A (10-1)-oriented surface of ZrNi2Te3 (space group P2_1/m, monoclinic) was studied in r²SCAN+rVV10, where its surface formation energy equals 0.20 J/m^2.